Simulation summary

At the r2SCAN level, tetragonal Ba2Au3InSn4 (P-4m2, no. 115) shows a mean Bader charge (Ba) of 1.31 e, a mean Bader charge (Au) of -1.03 e, a mean Bader charge (In) of 0.09 e and a mean Bader charge (Sn) of 0.10 e.